Calculated properties

## chlorinated monoclinic HfO2(-111), with 2.3 terminal Cl and 6.9 bridging Cl per nm², surface Hf atom (bonded to 5 O and Cl, and to F of the adsorbate; 2.8 Å below the adsorbate-free surface's top heavy atom) beside reacted HF (split into F (on Hf) and H (on Cl)), coverage 0.76 per nm²
HSE06 ΔSCF on r2SCAN+rVV10 geometries results
remark: its lab check passed, but had no case like this; its calibration, in a metal, may not carry over; other products may be lower; less sure for a transition metal in a compound
core-level Hf 4f7/2 binding energy (from the vacuum level of the adsorbate-free surface, calibrated to one measured line): 23.25 eV